Compound, Symmetry, System, Method, Remark, Result
fcc metallic rhodium, -, aluminum at a substitutional site, DFT-r2SCAN, the same calculation in PBEsol missed its lab check, triply degenerate eigenvalue of the elastic dipole tensor (> 0 for dilatation of the crystal) -0.3 eV
clean Ru(0001) surface, -, "reaction [C4H9S]* + Ru(EtCp)(dmpd) → dmpd* + [C4H9S]Ru(EtCp) (Ru(EtCp)(dmpd) = (2,4-dimethylpentadienyl)(ethylcyclopentadienyl)ruthenium) at a full inhibitor layer of butanethiol (bound by BuSH → C4H9S* + ½ H2; 5.7 per nm²), less one molecule per cell,, 1.57 nm² supercell", rev-vdW-DF2//r²SCAN+rVV10, "not checked against measurements; a higher saddle may lie on the way; from a constrained structure, not a true saddle", transition-state energy relative to the separated reactants 3.05 eV; ΔE‡ (from the adsorbed state) 3.60 eV
low quartz (silicon dioxide), -, "complex formed by carbon replacing oxygen and carbon replacing silicon, charge +1, spin 1/2, about C1 symmetry, nucleus: O with 1 C at 1.28 Å and 1 Si at 1.70 Å, 2.31 Å from the atom with the most spin", DD-PBE0 on HSE06 geometries, -, isotropic ¹⁷O hyperfine constant A_iso -25.8 MHz; anisotropic ¹⁷O hyperfine coupling constant b (A∥ = a + 2b) -8.78 MHz; ¹⁷O NQCC -8.72 MHz; ∫(ρ↑ − ρ↓) dV over the atom's Voronoi cell 0.049 electrons
TiN (titanium mononitride), Fm3̄m, "Na dissolved, chemical-potential range limited by precipitation of the pure elements or by vacancies forming spontaneously, without other compounds as competing phases", DFT-r2SCAN, this method missed its lab check, "Ti-rich equilibrium activation enthalpy of diffusion via V_Ti, with its most stable site as the zero of energy 6.02 eV; Q (V_Ti mechanism, equilibrium, N-rich, from the most stable site) 3.80 eV"
Os (osmium), P6₃/mmc, -, DFT-r2SCAN, -, bulk DOS at the Fermi level 0.577 states/(eV atom)
amorphous In-Ga oxide (In:Ga = 1:5), -, "Ga atom (with a share of the trapped electrons; neighbours O at 1.91, 1.92 and 1.93 Å; nearest metal Ga at 2.46 Å; 1.52 Å from the defect) at an O vacancy (charge 0; the missing O was bonded to 3 Ga; nearest metals Ga at 1.5 Å, Ga at 1.6 Å, Ga at 2.2 Å, Ga at 3.5 Å and Ga at 3.9 Å)", DFT-r2SCAN, not checked against measurements; a learned potential made the glass; with the core hole its sign may differ, "initial-state Ga 1s core-level binding energy shift relative to the Ga average in the defect-free film -0.17 eV; Ga 1s BE shift (initial state only, same atom, defective minus pristine) 0.09 eV"
amorphous indium-gallium oxide (1:1 In:Ga), -, "O atom (bonded to 2 In and 1 Ga at 1.88 to 2.32 Å), non-defective cell, melt-quench realization 1", r²SCAN with semicore states, such values missed their lab check; a learned potential made the glass, ¹⁷O quadrupolar coupling constant C_Q 4.77 MHz
Mo(110) clean surface, -, "reaction OMe* → H2C=O* + H* (ligand's decomposition on a metal; following MeOH → OMe* + H), 1.12 nm² surface cell", RPBE//r²SCAN+rVV10, not checked against measurements, "energy of reaction 0.32 eV; E_rxn to the product, at the best site located -0.11 eV"
perovskite NaTaO3, -, "(001) film at +3% biaxial strain, space group Cc", DD-PBE0 on r²SCAN+rVV10 geometries, not checked against measurements, calculated bandgap energy 4.57 eV
bare amorphous HfO2, -, "reaction MoO2Cl2 → MoO2Cl* + Cl* at a full inhibitor layer of butanethiol (bound by BuSH → C4H9S* + H*; 0.8 per nm²), 1.19 nm² cell", r²SCAN+rVV10, an unconfirmed saddle; one patch of a glass that a learned potential made, Bader charge on the reacting Hf atom in the transition state 2.69 e; Bader charge on the reacting O atom in the transition state -1.29 e; Bader charge on the reacting Mo atom in the transition state 2.57 e; Bader charge on the reacting Cl atom in the transition state -0.58 e
amorphous In-Ga-Zn oxide (In:Ga:Zn = 2:1:1), -, "Ga atom (bonded to 4 O; 2.33 Å from the defect) at interstitial H (charge -1; as a hydroxyl; nearest metals Ga at 2.3 Å, Zn at 2.5 Å, In at 2.7 Å, In at 2.8 Å and Zn at 2.8 Å)", DFT-r2SCAN, "such values missed their lab check; a learned potential made the glass; it may ionize in a larger cell; metals trap two of the electrons, and in HSE06 such forms are almost never as stable as charge +1; includes a lasting rearrangement of the glass", NQCC C_Q for Ga-71 22.7 MHz; quadrupolar asymmetry parameter ηQ 0.09
phosphorus–zirconium neutral-atom pair in isolation, -, "lowest electronic state found, relative to the separated-atom limit", scalar-relativistic LDA, not checked against measurements, interaction energy at a separation of 1.1 Å 69.44 eV; interaction energy at a separation of 1.2 Å 43.53 eV; interaction energy at a separation of 1.3 Å 27.11 eV; interaction energy at a separation of 1.4 Å 16.24 eV; interaction energy at a separation of 1.5 Å 8.612 eV; interaction energy at a separation of 1.6 Å 3.368 eV
an extra F atom in amorphous Ta4N5, -, "in one cell, at the most stable site, with nearby atoms Ta 2.23, Ta 2.26, N 2.44, Ta 2.65, Ta 2.73 Å away, without zero-point energy", RPBE on rescaled r²SCAN geometries, not checked against measurements; a learned potential made the glass, "solution energy E_sol at the lowest-energy site (per atom, referenced to F₂ gas) -3.50 eV"
selenium–zirconium neutral-atom pair in isolation, -, most stable electronic state found, scalar-relativistic r²SCAN, -, energy gap between the two lowest electronic configurations found at 1.2 Å 0.14 eV; energy gap between the two lowest electronic configurations found at 1.4 Å 0.45 eV; energy gap between the two lowest electronic configurations found at 1.5 Å 0.57 eV; energy gap between the two lowest electronic configurations found at 1.6 Å 0.40 eV; energy gap between the two lowest electronic configurations found at 1.8 Å 0.38 eV; energy gap between the two lowest electronic configurations found at 2 Å 0.53 eV
amorphous form of WO₃, -, -, DD-PBE0 on r²SCAN+rVV10 cells, a learned potential made the glass, calculated tail-to-tail band gap 4.81 eV
the reaction Al(CH3)2(Cp)* → Al(CH3)2* + (Cp)* on Al/Ir-terminated IrAl(110), -, -, rev-vdW-DF2, -, "r(Al···C) of the scissile bond in the transition structure 2.69 Å; transition-state imaginary-mode wavenumber with immobile slab atoms, sign dropped 116 cm-1; q_Bader(ads) at the TS 0.50 e; ZPE correction to the forward barrier -0.02 eV"
gas-phase reaction ReH(CO)5 → Re(CO)5 + H, -, -, ωB97M-V//PBE0-D3(BJ), not checked against measurements, reaction enthalpy for bond cleavage at 298 K 314.6 kJ mol⁻¹; ΔGr at 298 K and 1 bar 280 kJ mol⁻¹; ΔGr at 500 K and 1 bar 256 kJ mol⁻¹; ΔGr at 700 K and 1 bar 232 kJ mol⁻¹
periodic stack of TiO₂ and ZrO₂ (001) layers sharing one rutile lattice, -, "alternating 2 and 1 cation layers, zero stress, space group C2/c, ideal rutile axes with a ≤ b", DFT-PBEsol, not checked against measurements; the rutile cell can't hold a distortion that may lower it, cell length a 4.682 Å; lattice constant b 4.682 Å; cell length c 3.044 Å; V per formula unit 33.36 Å^3; largest departure of a unit-cell angle from 90° 0.1 degrees
"splitting of surface-bound CH₂OH into surface-bound HCHO and one hydrogen adatom on the silicon/titanium-terminated (131) face of C54 TiSi₂ (a-axis shortest, c-axis longest)", -, -, rev-vdW-DF2, -, "r(O···H) of the scissile bond in the transition structure 1.35 Å; transition-state imaginary-mode wavenumber with immobile slab atoms, sign dropped 1089 cm-1; q_Bader(ads) at the TS -1.06 e; ZPE correction to the forward barrier -0.17 eV"
reaction 3 Ir(acac)3(g) + 5/2 Si2H6(g) → Ir3Si5(s) + 9/2 CH3CHCH2(g) + 9 CH2CO(g) + 9/2 C2H4(g) + 9/2 CO2(g) + 15/2 H2(g), -, acac: acetylacetonate, rev-vdW-DF2, "this method missed its lab check, putting depositions too far uphill", "reaction energy from total electronic energies 9.09 eV; free energy change of the reaction at 200 °C, 1 bar of each gas -10.97 eV; free energy change of the reaction at 300 °C, 1 bar of each gas -14.71 eV; free energy change of the reaction at 400 °C, 1 bar of each gas -18.41 eV"
TiCp(NMe2)3 adsorbed on bare Cu(111), -, "molecular adsorption, coverage 0.67 nm⁻²", r²SCAN+rVV10, this method missed its lab check, adsorption energy (negative if bound) -1.20 eV
gas-phase dissociative electron attachment e⁻ + AlMe2(SiCl3) → AlMe(SiCl3) + CH3⁻, -, -, r²SCAN-D4//ωB97X-D3(BJ), not checked against measurements, thermochemical threshold at 0 K 3.33 eV
amorphous InGaZnO_x (In/Ga/Zn molar ratio 2/2/1), -, "Ga atom (bonded to 5 O; to 4 O without the defect; 2.31 Å from the defect) at interstitial H (charge +1; as a hydroxyl; nearest metals Ga at 2.3 Å, Zn at 2.5 Å, Zn at 2.9 Å, In at 3.0 Å and In at 3.1 Å)", DFT-r2SCAN, "not checked against measurements; a learned potential made the glass; without the cell's charged background, about 0.2 eV higher per unit of positive charge; with the core hole its sign may differ", "initial-state Ga 1s core-level binding energy shift relative to the Ga average in the defect-free film 0.31 eV; Ga 1s BE shift (initial state only, same atom, defective minus pristine) 0.26 eV"
InGaZnO₄ (IGZO), P2/m, "complex formed by tin replacing gallium and a vacancy on the oxygen sublattice, cation-ordered structure, O site coordinated by 2 Ga + 2 Zn, average distance 1.99 Å, total magnetic moment 0 μB for q = +3 and 1 μB for q = +2, metastable configuration for q = +3", DFT-HSE06, one charge is never the lowest (negative U); the pair isn't bound at some charges; such values missed their lab check, "PL FWHM (0 K, electron capture, initial charge +3) 0.42 eV"